First-principles data

| formula | case | functional | remark | upper bound on log10(k∞/s⁻¹) at 200 °C | upper bound on log10(k∞/s⁻¹) at 300 °C | upper bound on log10(k∞/s⁻¹) at 400 °C |
|---|---|---|---|---|---|---|
| gas-phase reaction SbH2(OtBu) → SbH2 + OtBu | - | a collision-limit estimate on CCSD(T)//PBE0-D3(BJ) | not checked against measurements | -11.7 | -6.5 | -2.8 |
| gas-phase reaction Al(dmp)3 → Al(dmp)2 + dmp | dmp: 3-dimethylaminopropyl | a collision-limit estimate on PBE0-D3(BJ) | not checked against measurements | -13.0 | -6.9 | -2.5 |
| gas-phase reaction LaCl3(PH3) → LaCl3 + PH3 | - | a collision-limit estimate on PBE0-D3(BJ) | not checked against measurements | 9.7 | 11.0 | 11.9 |
| gas-phase reaction Ti(NiPr2)(OMe)3 → Ti(OMe)3 + NiPr2 | - | a collision-limit estimate on ωB97M(2)//PBE0-D3(BJ) | not checked against measurements | -11.1 | -5.3 | -1.3 |